Calculated properties

Within r²SCAN, NbCu2Co (space group P4/mmm) is found to have a lowest zone-centre optic mode frequency (negative when imaginary) of 110.5 cm^-1.
Au2SiSe3 (space group Cmc21, orthorhombic) was studied in HSE (remark: doubtful: it relaxed to a cell whose proportions differ from the given one's by over 8%), where its lowest photon energy hν with α ≥ 10 μm⁻¹ equals 3.801 eV, its optical reflectance for 589 nm light equals 17.58 %, its real refractive index (589 nm) equals 2.444, its extinction coefficient κ (λ = 589 nm) equals 0.000, its real refractive index (193 nm) equals 1.955 and its extinction coefficient κ (λ = 193 nm) equals 1.613.